DFT results

Calculations on YCoNi4 (Cmmm) with PBE (remark: doubtful: it includes the strain energy of another functional's geometry) yield a ΔH_mix relative to YNi5 (P6/mmm) and YCo5 (P6/mmm) of 9.618 meV atom⁻¹.